First-principles data

1. rhombohedral CuNbO<sub>3</sub> (space group R-3, no. 148): r2SCAN shifted to the HSE06 gap n<sub>⊥c</sub> (λ = 589 nm) 3.34, index of refraction along c at a wavelength of 589 nm 3.06
2. tetragonal Cs<sub>2</sub>KVOF<sub>5</sub> (space group I4mm, no. 107): r2SCAN+U shifted to the HSE06 gap n<sub>⊥c</sub> (λ = 589 nm) 1.54, index of refraction along c at a wavelength of 589 nm 1.67
3. monoclinic C<sub>2</sub>H<sub>8</sub>BrN (space group C2/c, no. 15): r2SCAN+rVV10 shifted to the HSE06 gap refractive index n<sub>b</sub> at 589 nm 1.61, 589 nm refractive index for polarization 36° off the c-axis 1.62, RI at 589 nm (vibration direction 33° from a) 1.64
4. rhombohedral ThUO<sub>4</sub> (space group R-3m, no. 166): r2SCAN+U shifted to the HSE06 gap n<sub>⊥c</sub> (λ = 589 nm) 2.21, index of refraction along c at a wavelength of 589 nm 2.16
5. monoclinic Cd<sub>2</sub>Ti<sub>3</sub>O<sub>8</sub> (space group C2/m, no. 12): r2SCAN shifted to the HSE06 gap RI at 589 nm (vibration direction 7° from a) 2.16, refractive index n<sub>b</sub> at 589 nm 2.27, 589 nm index of refraction with vibration direction nearly normal to (001) 2.28
6. monoclinic CsRbCoBr<sub>4</sub> (space group P2<sub>1</sub>/m, no. 11): r2SCAN+U+rVV10 shifted to the HSE06 gap RI at 589 nm (vibration direction 44° from a) 1.75, refractive index at 589 nm for light polarized at 5° to b 1.76, 589 nm refractive index for polarization 23° off the c-axis 1.76
7. orthorhombic KLiBaH<sub>4</sub> (space group Cmcm, no. 63): r2SCAN shifted to the HSE06 gap refractive index at 589 nm for light polarized along a 1.89, refractive index n<sub>b</sub> at 589 nm 1.90, index of refraction along c at a wavelength of 589 nm 1.88
8. orthorhombic KPb<sub>2</sub>LaCl<sub>8</sub> (space group Pmmm, no. 47): r2SCAN+rVV10 shifted to the HSE06 gap refractive index at 589 nm for light polarized along a 1.98, refractive index n<sub>b</sub> at 589 nm 2.00, index of refraction along c at a wavelength of 589 nm 1.99
9. monoclinic Pb<sub>2</sub>MnUO<sub>6</sub> (space group C2/m, no. 12): r2SCAN+U shifted to the HSE06 gap 589 nm refractive index for polarization 14° off the c-axis 2.45, refractive index n<sub>b</sub> at 589 nm 2.47, RI at 589 nm (vibration direction 50° from a) 2.51
10. triclinic C<sub>15</sub>H<sub>18</sub>N<sub>2</sub>O<sub>5</sub> (space group P-1, no. 2): r2SCAN+rVV10 shifted to the HSE06 gap refractive index at 589 nm for light polarized along a 1.56, refractive index at 589 nm for light polarized at 58° to b 1.89, 589 nm refractive index for polarization 32° off the c-axis 2.39
11. rhombohedral Ba<sub>2</sub>Pb(AsO<sub>4</sub>)<sub>2</sub> (space group R-3m, no. 166): r2SCAN shifted to the HSE06 gap n<sub>⊥c</sub> (λ = 589 nm) 1.93, index of refraction along c at a wavelength of 589 nm 1.96
12. SrV2O2F8 (space group C2/m): r2SCAN+rVV10 shifted to the HSE06 gap refractive index nearly perpendicular to (100) at a wavelength of 589 nm 1.60, refractive index n<sub>b</sub> at 589 nm 1.62, 589 nm refractive index for polarization 3° off the c-axis 1.80
13. triclinic LiZnBO<sub>3</sub> (space group P-1, no. 2): r2SCAN shifted to the HSE06 gap 589 nm refractive index for polarization 41° off the c-axis 1.64, RI at 589 nm (vibration direction 28° from a) 1.70, refractive index at 589 nm for light polarized at 48° to b 1.71
14. orthorhombic LaCeBr<sub>6</sub> (space group Amm2, no. 38): r2SCAN+rVV10 shifted to the HSE06 gap refractive index at 589 nm for light polarized along a 1.92, refractive index n<sub>b</sub> at 589 nm 1.96, index of refraction along c at a wavelength of 589 nm 1.88
15. hexagonal KLuPo<sub>2</sub> (space group P6<sub>3</sub>/mmc, no. 194): r2SCAN shifted to the HSE06 gap with spin–orbit coupling n<sub>⊥c</sub> (λ = 589 nm) 3.86, index of refraction along c at a wavelength of 589 nm 3.30
16. monoclinic HfF<sub>4</sub>: r2SCAN shifted to the HSE06 gap RI at 589 nm (vibration direction 55° from a) 1.56, refractive index n<sub>b</sub> at 589 nm 1.60, 589 nm refractive index for polarization 19° off the c-axis 1.60
17. C27H20Br2O3 (space group P1): r2SCAN+rVV10 shifted to the HSE06 gap refractive index at 589 nm for light polarized at 50° to b 1.73, 589 nm refractive index for polarization 24° off the c-axis 1.83, RI at 589 nm (vibration direction 19° from a) 1.93
18. orthorhombic Bi<sub>2</sub>TaO<sub>5</sub>F (space group Pca2<sub>1</sub>, no. 29): r2SCAN shifted to the HSE06 gap with spin–orbit coupling refractive index at 589 nm for light polarized along a 2.39, refractive index n<sub>b</sub> at 589 nm 2.26, index of refraction along c at a wavelength of 589 nm 2.38
19. triclinic In<sub>2</sub>(SO<sub>4</sub>)<sub>3</sub>·5H<sub>2</sub>O (space group P-1, no. 2): r2SCAN+rVV10 shifted to the HSE06 gap RI at 589 nm (vibration direction 24° from a) 1.57, 589 nm refractive index for polarization 21° off the c-axis 1.57, refractive index at 589 nm for light polarized at 24° to b 1.58
20. MgSnTeO6 (space group P321): r2SCAN shifted to the HSE06 gap n<sub>⊥c</sub> (λ = 589 nm) 1.91, index of refraction along c at a wavelength of 589 nm 1.86
21. tetragonal Rb<sub>2</sub>SeBr<sub>4</sub>Cl<sub>2</sub> (space group I4/mmm, no. 139): r2SCAN+rVV10 shifted to the HSE06 gap n<sub>⊥c</sub> (λ = 589 nm) 2.62, index of refraction along c at a wavelength of 589 nm 2.25
22. monoclinic Ag<sub>2</sub>Mg<sub>2</sub>TeO<sub>6</sub> (space group C2/m, no. 12): r2SCAN shifted to the HSE06 gap RI at 589 nm (vibration direction 41° from a) 1.93, 589 nm refractive index for polarization 32° off the c-axis 1.93, refractive index n<sub>b</sub> at 589 nm 1.94
23. orthorhombic RbCeHgSe<sub>3</sub> (space group Cmcm, no. 63): r2SCAN+rVV10 shifted to the HSE06 gap refractive index at 589 nm for light polarized along a 2.37, refractive index n<sub>b</sub> at 589 nm 2.26, index of refraction along c at a wavelength of 589 nm 2.42
24. trigonal Ag<sub>6</sub>Zn<sub>3</sub>F<sub>14</sub> (space group P3, no. 143): r2SCAN shifted to the HSE06 gap n<sub>⊥c</sub> (λ = 589 nm) 0.41, index of refraction along c at a wavelength of 589 nm 1.63
25. trigonal KNpSnBr<sub>6</sub> (space group P-31c, no. 163): r2SCAN+rVV10 shifted to the HSE06 gap n<sub>⊥c</sub> (λ = 589 nm) 1.89, index of refraction along c at a wavelength of 589 nm 1.86
26. orthorhombic Rb<sub>2</sub>CdI<sub>2</sub>Cl<sub>2</sub> (space group Ama2, no. 40): r2SCAN+rVV10 shifted to the HSE06 gap refractive index at 589 nm for light polarized along a 1.85, refractive index n<sub>b</sub> at 589 nm 1.77, index of refraction along c at a wavelength of 589 nm 1.82
27. triclinic C<sub>20</sub>H<sub>28</sub>N<sub>6</sub>O<sub>6</sub> (space group P-1, no. 2): r2SCAN+rVV10 shifted to the HSE06 gap refractive index at 589 nm for light polarized at 53° to b 1.51, RI at 589 nm (vibration direction 38° from a) 1.77, refractive index at 589 nm for light polarized at 37° to b 1.83
28. rhombohedral TlAl(BO<sub>3</sub>)<sub>2</sub> (space group R-3, no. 148): r2SCAN shifted to the HSE06 gap n<sub>⊥c</sub> (λ = 589 nm) 1.97, index of refraction along c at a wavelength of 589 nm 1.87
29. orthorhombic Am<sub>2</sub>O<sub>2</sub>(CO<sub>3</sub>) (space group Cmcm, no. 63): r2SCAN shifted to the HSE06 gap refractive index at 589 nm for light polarized along a 2.01, refractive index n<sub>b</sub> at 589 nm 2.08, index of refraction along c at a wavelength of 589 nm 2.19
30. monoclinic KTlGeS<sub>3</sub> (space group C2/m, no. 12): r2SCAN+rVV10 shifted to the HSE06 gap refractive index n<sub>b</sub> at 589 nm 2.40, RI at 589 nm (vibration direction 23° from a) 2.43, 589 nm refractive index for polarization 56° off the c-axis 2.59
31. AuInS (space group P21/c): r2SCAN shifted to the HSE06 gap 589 nm index of refraction with vibration direction nearly normal to (001) 3.18, refractive index n<sub>b</sub> at 589 nm 4.92, RI at 589 nm (vibration direction 5° from a) 4.85
32. C8H22I6N2Pb (space group P21/c): r2SCAN+rVV10 shifted to the HSE06 gap refractive index n<sub>b</sub> at 589 nm 2.03, 589 nm refractive index for polarization 18° off the c-axis 2.06, RI at 589 nm (vibration direction 20° from a) 2.15